Q: What does ωB97M-V//ωB97X-D3(BJ) give for the gas-phase dissociation SnF4(NHMe2) → SnF3(NHMe2) + F (remark: not checked against measurements)?
A: The BDE(0 K) is 4.78 eV.

Task: estimate the r2SCAN-D4//ωB97X-D3(BJ) result for the gas-phase dissociation BCl2(OEt) → BCl(OEt) + Cl (remark: not checked against measurements).
Answer: BDE(0 K) 5.02 eV

Q: What does r2SCAN-D4//ωB97X-D3(BJ) give for the gas-phase bond fission of GeH2(NH2)2 yielding GeH(NH2)2 + H (remark: not checked against measurements)?
A: The BDE(0 K) is 3.26 eV.

Task: estimate the ωB97M-V//ωB97X-D3(BJ) result for cleavage of the CO–CH3 bond in gas-phase CH3CO (parent molecule: acetyl radical) (remark: not checked against measurements).
Answer: BDE(0 K) 0.45 eV

Q: What does r2SCAN-D4//ωB97X-D3(BJ) give for the gas-phase dissociation Ta(tBu)F4 → TaF4 + tBu (remark: not checked against measurements)?
A: The BDE(0 K) is 2.47 eV.

Task: estimate the B2GP-PLYP-D3(BJ)//ωB97X-D3(BJ) result for the gas-phase dissociation SiF3(SMe) → SiF2(SMe) + F (remark: not checked against measurements).
Answer: BDE(0 K) 6.79 eV

Task: estimate the PBE0-D3(BJ)//ωB97X-D3(BJ) result for cleavage of the SiCl3–NCO bond in gas-phase SiCl3(NCO) (remark: not checked against measurements).
Answer: BDE(0 K) 4.94 eV

Q: What does B2GP-PLYP-D3(BJ)//ωB97X-D3(BJ) give for the gas-phase dissociation nHexNH2 → CH3CH2CH2CH2CH2CH2 + NH2 (parent molecule: hexylamine) (remark: not checked against measurements)?
A: The BDE(0 K) is 3.52 eV.

Q: What does ωB97M-V//ωB97X-D3(BJ) give for the gas-phase dissociation Ru(CO)3(N2) → Ru(CO)2(N2) + CO (remark: not checked against measurements)?
A: The BDE(0 K) is 1.56 eV.

Task: estimate the ωB97M-V//ωB97X-D3(BJ) result for the gas-phase dissociation BuPO3H2 → nBu + PO(OH)2 (parent molecule: butylphosphonic acid) (remark: not checked against measurements).
Answer: BDE(0 K) 3.95 eV

Task: estimate the PBE0-D3(BJ)//ωB97X-D3(BJ) result for the gas-phase bond fission of CHFBrI yielding CFBrI + H (remark: not checked against measurements).
Answer: BDE(0 K) 3.87 eV

Task: estimate the CCSD(T)//ωB97X-D3(BJ) result for the gas-phase dissociation AlMe3(SMe2) → AlMe3 + Me2S (remark: not checked against measurements).
Answer: BDE(0 K) 0.73 eV

Task: estimate the PBE0-D3(BJ)//ωB97X-D3(BJ) result for the gas-phase dissociation Hf(NMe2)(OH)2 → Hf(NMe2)(OH) + OH (remark: not checked against measurements).
Answer: BDE(0 K) 5.49 eV

Q: What does ωB97M-V//ωB97X-D3(BJ) give for the gas-phase bond fission of RhOF2 yielding RhOF + F (remark: not checked against measurements)?
A: The BDE(0 K) is 3.16 eV.

Task: estimate the CCSD(T)//ωB97X-D3(BJ) result for the gas-phase dissociation GaMe2(AsH3) → GaMe2 + AsH3 (remark: not checked against measurements).
Answer: BDE(0 K) 0.20 eV

Q: What does ωB97M-V//ωB97X-D3(BJ) give for the gas-phase dissociation AsH2(OMe) → AsH(OMe) + H (remark: not checked against measurements)?
A: The BDE(0 K) is 2.94 eV.

Q: What does CCSD(T)//ωB97X-D3(BJ) give for the gas-phase dissociation SiMe3(nPr) → SiMe3 + nPr (remark: not checked against measurements)?
A: The BDE(0 K) is 3.82 eV.

Task: estimate the B2GP-PLYP-D3(BJ)//ωB97X-D3(BJ) result for the gas-phase bond fission of NbOCl3 yielding NbCl3 + O (remark: not checked against measurements).
Answer: BDE(0 K) 7.76 eV

Task: estimate the B2GP-PLYP-D3(BJ)//ωB97X-D3(BJ) result for the gas-phase dissociation SiCpF → SiF + Cp (remark: not checked against measurements).
Answer: BDE(0 K) 3.31 eV

Q: What does B2GP-PLYP-D3(BJ)//ωB97X-D3(BJ) give for the gas-phase dissociation HfCpBr3 → HfCpBr2 + Br (remark: not checked against measurements)?
A: The BDE(0 K) is 4.47 eV.

Q: What does ωB97M-V//ωB97X-D3(BJ) give for cleavage of the GaH3–NH3 bond in gas-phase GaH3(NH3) (remark: not checked against measurements)?
A: The BDE(0 K) is 0.80 eV.

Task: estimate the ωB97M-V//ωB97X-D3(BJ) result for the gas-phase dissociation GeMe3Cl → GeMe2Cl + CH3 (remark: not checked against measurements).
Answer: BDE(0 K) 3.41 eV

Q: What does ωB97M-V//ωB97X-D3(BJ) give for the gas-phase bond fission of MnO(OH) yielding Mn(OH) + O (remark: not checked against measurements; spin-contaminated)?
A: The BDE(0 K) is 4.15 eV.

Q: What does ωB97M-V//ωB97X-D3(BJ) give for cleavage of the SiH3N–SiH3 bond in gas-phase NSi2H6 (parent molecule: disilylaminyl radical) (remark: not checked against measurements)?
A: The BDE(0 K) is 4.08 eV.